Calculated properties

* lithium lead triiodide in No. 148: DFT-r2SCAN net moment 0.00 μB per atom